First-principles data

Calculations on rhombohedral GaNiSi2O6 in #146 (R3 order with 50% unlike pairs) with HSE06 yield a largest on-site spin moment of 1.695 μ_B. Calculations on hexagonal NiMnGe in #194 (spins 90° spiral) with PBEsol yield a largest on-site spin moment of 2.674 μ_B and an average DOS within approximately ±0.4 eV of the Fermi level of 0.733 states/eV per atom. Calculations on monoclinic AlRhCa2O6 in #12 with HSEsol yield a largest on-site spin moment of 1.149 μ_B. Calculations on monoclinic GdSbO4 in #13 with HSE06 yield a largest on-site spin moment of 6.843 μ_B. Calculations on C8H28F10N4O2Ti2 in P21/c (at 2.5 GPa) with LC-ωPBE (remark: not the ground state) yield a largest on-site spin moment of 0.881 μ_B. With PBEsol, we obtain for Nd2S2Te in I4/mmm a largest on-site spin moment of 2.960 μ_B. With r²SCAN, we obtain for monoclinic Cu2UP2O10 in #12 (+2% biaxial strain in the (010) plane) a largest on-site spin moment of 0.714 μ_B, an energy relative to the unstrained structure of 4.768 meV atom⁻¹ and a half-trace of the in-plane stress tensor (compression negative) of 2.865 GPa. With HSE06, we obtain for Ag2CrO2 in P-3m1 (spins parallel) a largest on-site spin moment of 2.773 μ_B.